compound; symmetry; theory; remark; magnetic moment [Bohr magnetons per atom]
LaSc3Se6; P21/m; r2SCAN+rVV10; -; 0.00
LiI; P6_3mc; r2SCAN+rVV10; -; 0.00
Ca8La8Mn7Fe8ZrO48; P1; r2SCAN+U; -; 0.76
LiRh; Pm-3m; r²SCAN; the magnetic order is undecided; 0.18
Zn15SnGe16O48; R3; r2SCANh; -; 0.00
Mg7In4; C2/m; r²SCAN; -; 0.00
Ca3Sn2O7; Cmc2_1; r²SCAN; -; 0.00
MnCuZn6; P4/mmm; r²SCAN; -; 0.43
HgNi8Co3(PO4)8; P1; r2SCAN+U; the magnetic order is undecided; 0.06
Li2GeO3; Cmc2_1; HSE; -; 0.00
HgZn3Te4; Pmn2_1; r2SCAN+rVV10; -; 0.00
CaIr2Si; I4_1/amd; r²SCAN; the magnetic order is undecided; 0.03